Compound	Space group	System	Theory	Remark	Result
Ta5W5Mo2	C2/m	neutral Ta vacancy (next to 2 Mo, 6 Ta and 6 W), 36-atom cell	HSE03	-	average DOS within approximately ±0.4 eV of the Fermi level 0.560 states/eV per atom
Y2RhPt5	Pbam	neutral Rh vacancy, 32-atom cell	r2SCAN+SOC	-	average DOS within approximately ±0.4 eV of the Fermi level 0.712 states/eV per atom
SrMg3Ag2	P6/mmm	neutral Ag interstitial, 36-atom cell	HSE	-	average DOS within approximately ±0.4 eV of the Fermi level 0.434 states/eV per atom
Ti$_3$Nb$_3$Ge$_2$Si	P31m, #157	neutral Nb-on-Ti antisite defect, 27-atom simulation cell	r²SCAN	-	average DOS within approximately ±0.4 eV of the Fermi level 0.783 states/eV per atom
Zr6N5O	C2/m	-	OFR2	-	average DOS within approximately ±0.4 eV of the Fermi level 0.358 states/eV per atom
RhPd$_3$Te$_6$	R3, #146	neutral H interstitial, 30-atom simulation cell	r²SCAN	-	average DOS within approximately ±0.4 eV of the Fermi level 0.501 states/eV per atom
Ta$_4$V$_3$Rh	P4/mmm, #123	-	HSE	-	average DOS within approximately ±0.4 eV of the Fermi level 0.863 states/eV per atom
ordered BaIn$_{0.5}$Ga$_{1.5}$Ge$_2$	P$\bar{4}$m2, #115	Cd substituting for In, 1 of 4 replaced	DFT-LDA	-	average DOS within approximately ±0.4 eV of the Fermi level 0.351 states/eV per atom
Hf$_3$VIr$_{12}$	P4/mmm, #123	Pd substituting for Ir (site 2 of 5), 1 of 24 replaced	r²SCAN	-	average DOS within approximately ±0.4 eV of the Fermi level 0.590 states/eV per atom
Ti$_2$Ta$_2$AlC$_3$	P3m1, #156	N substituting for C (site 2 of 6), with 16.7% nitrogen	r2SCAN-L	-	average DOS within approximately ±0.4 eV of the Fermi level 0.327 states/eV per atom
Pt$_2$NiCuAl$_6$	P3m1, #156	Ge substituting for Al (next to 3 Cu and 3 Pt), 1 of 24 replaced	BEEF-vdW	-	average DOS within approximately ±0.4 eV of the Fermi level 0.223 states/eV per atom
Ca$_2$Mg$_3$La	P4/mmm, #123	-	GGA-PBEsol	-	average DOS within approximately ±0.4 eV of the Fermi level 0.945 states/eV per atom
skutterudite RhP$_3$	-	neutral Ar interstitial, 32-atom simulation cell	HSE	-	average DOS within approximately ±0.4 eV of the Fermi level 0.095 states/eV per atom
Ti$_6$VSb$_2$	P$\bar{6}$2m, #189	-	HSE	-	average DOS within approximately ±0.4 eV of the Fermi level 0.696 states/eV per atom
MgIn$_2$Bi	P4/mmm, #123	-	GGA-PBEsol	doubtful	average DOS within approximately ±0.4 eV of the Fermi level 0.445 states/eV per atom
Ca$_2$Rh$_3$P	R$\bar{3}$m, #166	Pd substituting for Rh, 1 of 12 replaced	DFT-LDA	-	average DOS within approximately ±0.4 eV of the Fermi level 0.495 states/eV per atom
La$_2$Au$_3$Zn$_4$Ga	P$\bar{4}$m2, #115	-	r2SCAN+SOC	-	average DOS within approximately ±0.4 eV of the Fermi level 0.576 states/eV per atom
NbFeIrNi	Pmmm	Pd substituting for Ni, 1 in 8	r²SCAN	-	average DOS within approximately ±0.4 eV of the Fermi level 0.469 states/eV per atom; spin polarization near the Fermi level -43.04 %; net magnetic moment of the simulation cell (spin only) 14.73 μB; largest local magnetic moment (spin contribution) 2.562 μB
Au9CuIn2	P4/mmm	-	r²SCAN	-	average DOS within approximately ±0.4 eV of the Fermi level 0.305 states/eV per atom
Hf$_3$B$_2$Bi	P6$_3$/mmc, #194	neutral vacant Bi site, 36-atom simulation cell	GGA-PBEsol	-	average DOS within approximately ±0.4 eV of the Fermi level 0.409 states/eV per atom
Pd$_2$Ni	P$\bar{1}$, #2	-	EV93	-	average DOS within approximately ±0.4 eV of the Fermi level 1.409 states/eV per atom; spin polarization near the Fermi level -55.90 %; largest local magnetic moment (spin contribution) 0.908 μB
U3As4	I-43d	Hf substituting for U, 1 in 12	HSE	doubtful: the cells may be in different spin or electronic states, so their differences needn't come from the stated change	average DOS within approximately ±0.4 eV of the Fermi level 0.197 states/eV per atom; spin polarization near the Fermi level 80.40 %; largest local magnetic moment (spin contribution) 2.001 μB
Ti$_3$AlC	Cmcm, #63	-	r2SCAN+D3(BJ)-ATM	-	average DOS within approximately ±0.4 eV of the Fermi level 0.615 states/eV per atom
Sr$_{14}$CaMg	P4/mmm, #123	-	r2SCAN+SOC	-	average DOS within approximately ±0.4 eV of the Fermi level 1.194 states/eV per atom
super-Cmcm InSb	-	Mo substituting for In (site 1 of 2), 1 of 12 replaced	r²SCAN	-	average DOS within approximately ±0.4 eV of the Fermi level 0.349 states/eV per atom; spin polarization near the Fermi level 3.57 %; net magnetic moment of the simulation cell (spin only) 2.674 μB; largest local magnetic moment (spin contribution) 2.371 μB
Mg$_3$In	P6$_3$/mmc, #194	-	HISS	-	average DOS within approximately ±0.4 eV of the Fermi level 0.368 states/eV per atom
Sc$_2$Mn$_3$Zn$_4$	Fmmm, #69	-	r2SCAN+rVV10	-	average DOS within approximately ±0.4 eV of the Fermi level 0.588 states/eV per atom
Fe6Co3Pt4Ni3	Cmmm	-	r²SCAN	-	average DOS within approximately ±0.4 eV of the Fermi level 0.592 states/eV per atom; spin polarization near the Fermi level -59.29 %; largest local magnetic moment (spin contribution) 3.219 μB
Ca5Ge3H	Fmmm	Bi substituting for Ge (9-fold site), 1 in 12	HSE	-	average DOS within approximately ±0.4 eV of the Fermi level 0.364 states/eV per atom
ordered Ba$_{0.5}$Sr$_{0.5}$Co$_2$P$_4$	P4/mmm, #123	-	r²SCAN	-	average DOS within approximately ±0.4 eV of the Fermi level 0.555 states/eV per atom; alloy formation enthalpy from the I4/mmm parent compounds BaCo$_2$P$_4$ and SrCo$_2$P$_4$ 4.950 meV/atom
La4PS3	I4/mmm	-	HSE12s	-	average DOS within approximately ±0.4 eV of the Fermi level 0.373 states/eV per atom
Mo6BiSe8	R-3	-	r²SCAN	-	average DOS within approximately ±0.4 eV of the Fermi level 0.370 states/eV per atom